First-principles data

crystal  symmetry  system  method  remark  axial hyperfine parameter b of ⁹¹Zr (defined by A∥ = a + 2b) [MHz]
ordered Hf0.5Zr0.5O2  #7  Sr-on-Hf substitution adjacent to a Sr-on-Hf substitution, polar orthorhombic phase, Hf and Zr in alternate (001) planes, charge -1, spin 1/2, about C1 symmetry, nucleus: Zr with 7 O at 2.03 to 2.38 Å, 2.11 Å from the atom with the most spin  PBEsol on HSE06 geometries  this charge is never the stable one; the isotropic part lacks core polarization  0.53
baddeleyite (zirconia)  -  Hf-on-Zr substitution adjacent to a Ti-on-Zr substitution, charge -2, spin 1, about C1 symmetry, nucleus: Zr with 7 O at 1.98 to 2.32 Å, 3.93 Å from the atom with the most spin  r²SCAN on HSE06 geometries  hardly checked against measurements for such a metal; the isotropic part lacks core polarization; in a test radical the isotropic part was over 25% off the all-electron value  0.46